## SmS in Fm-3m
PBEsol results
density ρ: 6.94 g/cc
total DOS at the Fermi energy: 0.43 per eV per atom
observed: density 5.717 g/cm³ (NaCl type, powder, 301 K, X-ray diffraction)

## ThNI in Pmmn, orthorhombic
vdW-DF-cx results
density ρ: 6.93 g/cc
energy relative to the most stable decomposition products: 172 meV atom⁻¹

## Zr2OSe3 in P21/m
r2SCAN+rVV10 results
density ρ: 5.97 g/cc
energy relative to the most stable decomposition products: 129 meV atom⁻¹
cohesive energy E$_{c}$: 5.82 eV atom⁻¹

## MnZnO$_{2}$ in Pca2$_{1}$, orthorhombic
r2SCAN+U results
volume: 13 A^3/atom

## La2MnIrN4 in P21/m
r²SCAN results
volume: 15 A^3/atom

## SiCO$_{4}$ in C2, monoclinic
r2SCAN+rVV10 results
volume: 14 A^3/atom

## In$_{9}$Ti$_{10}$Ge$_{10}$ in P2$_{1}$, monoclinic
r²SCAN results
volume: 20 A^3/atom

## Cu2ReCl6 in P-3, (01-12) surface
r2SCAN+rVV10 results
surface energy per unit area: 0.2 J m-2